At the DFT (r2SCAN) level, a (010)-oriented BeCN2 surface [Pna21] shows an ionization energy of 6.62 eV.

According to DFT (r2SCAN), a (101)-oriented NaLaTi2O6 surface [Cmcm] has an ionization energy of 6.69 eV.